## carbon (space group Fd-3m, no. 227), Ag_i diffusion, path: the lowest for long-range travel, charge +1
r2SCAN results
migration energy ΔE_m: 4.25 eV

## aqueous cleavage of the Si-O bond of SiH-O at a corner of the cage Si4O6, whose other corners bear H (a cluster model of hydrogen silsesquioxane) by HF with H3O⁺, 3 further explicit waters, etchant at 1 mol/L, its parts already together, associative path
ωB97M-V/C-PCM//B3LYP-D4 results
remark: this method missed its lab check
G_rel of the reactant complex (RC) at 25 °C, with the infinitely separated reactants set to zero: 39.2 kJ/mol
free energy of TS1 (Si–F formation with H transfer) relative to the isolated reactants at 25 °C: 59.7 kJ/mol
Gibbs free energy of the intermediate (adduct) relative to the separated reactants at 25 °C: 57.8 kJ/mol
G(product complex) − G(separated reactants) at 25 °C: -52.8 kJ/mol

## bare (110) face of NiAl, C atom (bonded to 2 H, O and C; one of 4 alike) of intact adsorbed Si(OEt)4, coverage 1.08 per nm²
RPBE ΔSCF on r²SCAN+rVV10 geometries results
remark: not checked against measurements; partly dissociated, with a bond stretched by over 18%; the hole is probably overscreened in this small cell
core-level C 1s binding-energy shift (relative to C bonded to 2 H, O and C in gaseous Si(OEt)4, after adding the adsorbate-free surface's work function): -0.51 eV

## gaseous GeCl4(PMe3)⁻, doublet, anion of: tetrachloro(trimethylphosphine)germanium
ωB97X-D3(BJ) results
zero-point vibrational energy (ZPVE): 3.237 eV

## the aqueous equilibrium [Cr(NH3)3(H2O)3]³⁺ ⇌ [Cr(NH3)3(OH)(H2O)2]²⁺ + H⁺
r²SCAN-D4/SMD//B3LYP-D4 with no outer waters and a literature proton hydration energy results
remark: the same calculation in ωB97M-V/SMD missed its lab check; the method's mean absolute error on like measurements is 4.0 log units
−log K_a at 25 °C: -1.6

## gaseous SnH2(OH), name: dihydrido(hydroxo)tin
ωB97M-V//ωB97X-D3(BJ) results
Sn 5p contribution to the hole orbital after ionisation without geometry relaxation: 54 %
Sn 5s contribution to the hole orbital after ionisation without geometry relaxation: 16 %
H 1s contribution to the hole orbital after ionisation without geometry relaxation: 14 %
O 2p contribution to the hole orbital after ionisation without geometry relaxation: 12 %
fraction of the vertically ionized orbital outside the occupied free-atom shells: 4 %
√⟨r²⟩ of the orbital emptied upon vertical ionization: 1.8 Å

## the gas-phase ligand exchange TiCl4 + AlH3 → TiHCl3 + AlH2Cl
collision-limit rate theory on PBE0-D3(BJ)//ωB97X-D3(BJ) results
remark: not checked against measurements; no saddle was found, and the real rate may be far lower
upper-bound log₁₀[k_∞(100 °C)/(cm³ molec⁻¹ s⁻¹)]: -9.8
upper-bound log₁₀[k_∞(200 °C)/(cm³ molec⁻¹ s⁻¹)]: -9.5
upper-bound log₁₀[k_∞(300 °C)/(cm³ molec⁻¹ s⁻¹)]: -9.4
upper-bound log₁₀[k_∞(400 °C)/(cm³ molec⁻¹ s⁻¹)]: -9.3

## the gas-phase dissociation iPrNH2⁺ → (CH3)2CNH2 + H⁺, parent molecule: isopropylamine
ωB97M-V//ωB97X-D3(BJ) results
remark: not checked against measurements
reaction energy for dissociation at 0 K: 8.63 eV

## titanium mononitride, Ta_Ti
RPBE results
remark: not checked against measurements
trace of the relaxation volume tensor: 2.8 Å3
biaxial strain coefficient of the formation energy, (001) plane, tensile strain positive: -71 meV/%
slope of defect formation energy vs. axial tensile strain, uniaxial stress in the [100] direction: -29 meV/%

## an extra Cu atom in amorphous GeS2, charge +1, mean over cells
HSE06 on r²SCAN geometries results
remark: not checked against measurements; a learned potential made the glass; the guest binds to a flaw of the glass in some cells
activation barrier for moving 10 Å from the ground-state site: 0.73 eV

## MgO (space group Fm-3m), N on O's site, charge -1, atom: Mg with 1 N at 2.05 Å and 5 O at 2.14 to 2.15 Å, 2.1 Å from the defect
r2SCAN results
ground-state partial charge on magnesium from Bader analysis: 1.66 e
Mg Bader charge variation ΔQ with respect to the perfect lattice: -0.01 e

## gas-phase reaction Zr(iBu)Cl3 → ZrHCl3 + Me2C=CH2
ωB97M-V//PBE0-D3(BJ) results
remark: not checked against measurements; the saddle lies below the separated products
ΔH^‡(298 K), single step: 96.4 kJ/mol
ΔG^‡ for one step at 298 K, 1 bar: 99 kJ/mol
ΔG^‡ for one step at 500 K, 1 bar: 99 kJ/mol
ΔG^‡ for one step at 700 K, 1 bar: 100 kJ/mol

## gaseous MoO(OtBu)4
PBE0-D3(BJ) results
shortest centre–ligand Mo–O bond length: 1.665 Å
longest Mo–O distance from central atom to ligand: 1.888 Å
central Mo atomic charge from intrinsic atomic orbitals: 1.88 e
q_Bader(Mo), central atom: 2.85 e

## W(110) with 8.0 F/nm² on the terrace, etch step *WF5 + *F → WF6(g) (the W is an adatom, and takes F from the terrace), 1.13 nm² cell
r²SCAN+rVV10 results
change in zero-point energy from initial state to transition state: 0.00 eV
zero-point vibrational energy correction to the reaction energy, final state the separated products: 0.01 eV

## bare Ru(0001) slab, surface Ru atom (bonded to 9 Ru, and to O of the adsorbate; 0.1 Å above the adsorbate-free surface's top heavy atom; one of 4 alike) beside the adsorbed product of the step MoO2Cl2 → MoOCl2* + O*, coverage 0.99 per nm²
RPBE ΔSCF on r²SCAN+rVV10 geometries results
remark: its lab check passed, but had no case like this; the product may have lower forms
ruthenium 3d5/2 electron binding energy below the Fermi level after calibration against a single experimental peak: 279.90 eV
XPS chemical shift of Ru 3d5/2 from the substrate component: -0.10 eV

## O-vacancy defect near the interface of an amorphous SiO2 film on amorphous InGaZnO4, 0.3 Å into the amorphous SiO2 from interface 1, total charge +2, reaction: H in the O vacancy + H on a nearby anion → the vacancy + H2
HISS results
remark: one path at one site in one model; the H2 is bound to the site; the end is hardly a minimum; not checked against measurements
back-reaction barrier, E_b,rev: 0.02 eV
energy change of the reaction (products minus reactants): 2.03 eV

## B-Ta2O5 (space group C2/c), interstitial F
DD-RSH-CAM results
remark: a lower state may be missing; this method missed its lab check
lowest stable defect charge state: -1 e

## amorphous HfO2 with 6.7 OH per nm², reaction O-[C4H12NSi]* + MoCl5 → O-MoCl4* + [C4H12NSi]Cl at a full inhibitor layer of bis(dimethylamino)dimethylsilane (bound by SiMe2(NMe2)2 + H* → SiC4H12N* + C2H7N; 1.7 per nm²), 1.19 nm² cell, gas at 10 Pa
transition-state theory on HSE06-D3(BJ)//r²SCAN+rVV10 results
remark: not checked against measurements; an unconfirmed saddle; its electronic state is in doubt; one patch of a glass that a learned potential made; other bonds change too; with estimated vibrations
log10 of the rate constant from the adsorbed state in s⁻¹ at 400 °C: 7.8

## amorphous 4:2:3 indium-gallium-zinc oxide, O atom (bonded to 1 Ga and 3 Zn at 1.94 to 2.11 Å), defect-free, quenched sample 4
r²SCAN with semicore states results
remark: such values missed their lab check; a learned potential made the glass
C_Q (e²qQ/h) of ¹⁷O: 3.07 MHz

## clean (2 × 1) Si(001) surface, gain peak (mostly the As-H stretch of AsH2 bonded to Ge; the higher in wavenumber of 2 such) in the infrared difference spectrum (after less before, reacting groups only, field normal to the surface, 20 cm-1 line width) of the step AsH3(g) → AsH2* + H* (at neighbouring atoms of two dimers in one row (bare Ge and bare Ge)), 2.4 nm² cell
r²SCAN+rVV10 results
remark: the product may have lower forms
wave number (harmonic): 2155 cm⁻¹

## CO⁺ + Mo(C2H4)(CO)3 + 2e⁻ fragmentation channel of gas-phase Mo(C2H4)(CO)4 under electron impact
PBE0-D3(BJ)//ωB97X-D3(BJ) results
remark: not checked against measurements
0 K thermochemical limit for the reaction: 15.68 eV

## C at the Σ3 (112)[1-10] symmetric tilt grain boundary of bcc Mo, one solute atom per 0.73 nm²
r2SCAN results
remark: only its sign was checked against measurements
Rice-Wang change in work of separation per solute atom, solute left in its as-cleaved position (negative if embrittling): 0.04 eV
change in work of separation per unit area (solute left in its as-cleaved position): 0.01 J/m^2

## Pd3Li2B (space group P4332, no. 212), r2SCAN structure
LAK results
average carrier speed at the Fermi level: 3.69 ×10⁵ m/s

## a-InGaZnO4 at a low density of 5.53 g/cm³, In atom (bonded to 5 O; 2.54 Å from the defect) at interstitial H (charge +1; as a hydroxyl; nearest metals In at 2.5 Å, Zn at 2.6 Å, Zn at 2.8 Å, Ga at 2.9 Å and Zn at 3.2 Å)
r2SCAN results
remark: such values missed their lab check, which had only other elements; a learned potential made the glass
¹¹⁵In quadrupole coupling C_Q (eQV_zz/h): -182 MHz
asymmetry η_Q of the quadrupole coupling tensor: 0.77